DFT results

4H-silicon carbide, pair made of a magnesium substitutional on silicon and a vanadium substitutional on silicon, 4H polytype, charge 0, spin 1/2, on the hexagonal site of Si and the quasi-cubic site of Si, about C1 symmetry, nucleus: Si with 4 C at 1.85 to 1.89 Å, 1.85 Å from the atom with the most spin, the lower in isotropic coupling's size of 2 such by PBEsol on HSE06 geometries (remark: the isotropic part lacks core polarization) → ²⁹Si isotropic hyperfine coupling constant 14.6 MHz, ²⁹Si anisotropic hyperfine parameter b (with A∥ = a + 2b) 0.15 MHz
silicon-I, nearest-neighbor S_Si–F_i pair, charge 0, spin 1/2, about Cs symmetry, nucleus: Si with 1 F at 1.62 Å and 3 Si at 2.32 to 2.33 Å, 4.42 Å from the atom with the most spin by r2SCAN on HSE06 geometries (remark: probably depends on the cell's size; sensitive to the k-mesh; the isotropic part lacks core polarization) → ²⁹Si isotropic hyperfine coupling constant -20.5 MHz, ²⁹Si anisotropic hyperfine parameter b (with A∥ = a + 2b) -1.83 MHz